First-principles data

Calculations on ordered Sc₀.₇₅Al₀.₂₅N [Amm2] with HSE06 yield an average distance between Sc and its 4 nearest neighbours of 2.083 Å.